- diamond cubic Si in Fd-3m, #227, Ge(Si)–S(Si) center, charge 0, atom: Si with 3 Si at 2.34 to 2.35 Å and 1 S at 2.36 Å, 2.4 Å from the defect: r²SCAN ΔSCF (remark: such values missed their lab check; one k-point can split like atoms by about 0.3 eV; the frozen core may make Si's shifts 10 to 20% too large; less sure, as charge may have moved towards the hole) E_B(Si 2p) − E_B(Si 2p, perfect crystal) 0.45 eV, final-state relaxation contribution to the Si 2p BE shift from the perfect-lattice value -0.35 eV
- a Ge dangling bond (backed by three O) near the interface of nitrided GeO2 on Ge(001), 5.1 Å into the amorphous GeO2 from interface 1: HISS (remark: one site in one model; the defect moves or rebonds away from this site; the same calculation in HSE06 missed its lab check) E(+1/0) − E_V, with E_V of Ge 0.42 eV
- polar orthorhombic (Pca21) Hf0.5Zr0.5O2 with uncompensated vacancies on 1.56% of the O sites, stress-free, one quasi-random Hf16Zr16O63 cell: r2SCAN meta-GGA (remark: not checked against measurements) mean strain-clamped static permittivity, electronic plus ionic 23.6, mean optical dielectric constant 5.07, ε_aa(0) at fixed strain, a being the long axis 20.7, static relative permittivity ε_r along the b axis at constant strain 25.6, polar-axis (c) static dielectric constant, strain-clamped 24.6
- LuB₂C₂ in P4/mbm, #127, r²SCAN geometry: r²SCAN + Boltzmann transport with a constant relaxation time (remark: this method missed its lab check on Hall coefficients for a constant mean free path) ordinary low-field Hall coefficient R_H for B ∥ a at 295 K (negative for electrons) -2.39 ×10⁻¹⁰ m³/C, low-field ordinary R_H (295 K, H ∥ c) -2.84 ×10⁻¹⁰ m³/C, 295 K ordinary Hall coeff. (low field, avg. over directions, − for electrons, + for holes) -2.54 ×10⁻¹⁰ m³/C
- Ca and Hf co-doped wurtzite GaN (12.5% and 12.5% of cation sites, respectively), 0 GPa, one Ga₃₆Ca₆Hf₆N₄₈ quasirandom supercell, spatially uniform +P to −P switching through P6_3/mmc: r²SCAN+rVV10 (remark: this method missed its lab check; real films switch at far lower fields) intrinsic E_c from the steepest slope of the path (forward) 24.4 MV/cm, homogeneous-switching coercive field from the path's steepest slope, backward 24.7 MV/cm
- amorphous Al₂O₃ with 7.2 OH/nm², reaction SiH3(nBu) → SiH2(nBu)* + H* (SiH3(nBu) = butylsilane), 1.11 nm² supercell: r²SCAN+rVV10 (remark: this method missed its lab check on barriers; includes a surface proton's move; one patch of a glass that a learned potential made; the slab has a lower form) activation energy from the adsorbed state 0.96 eV
- W in Im-3m, Os on W's site at the coherent twin boundary on (112): PBEsol on r²SCAN geometries (remark: not checked against measurements) segregation energy at the site closest to the fault plane (negative = bound) -0.442 eV, ΔE_seg (most favorable site near the fault, negative = segregation favored) -0.535 eV
- reaction Rh(C2H4)2(Cp)* + O* → Rh(C2H4)2* + cyclo[CH(O)CHCHCHCH]* on Rh(111): RPBE//rev-vdW-DF2 (remark: the barrier may be too low, as DFT didn't follow the whole path; a lower minimum lies just before the saddle; only an estimate, as no saddle converged) ΔE‡ from the separately adsorbed reactants 1.56 eV